Q: What does DFT (r2SCAN) give for MgMn6Sn6 [P6/mmm]?
A: The magnetic moment is 0.0 μB/atom.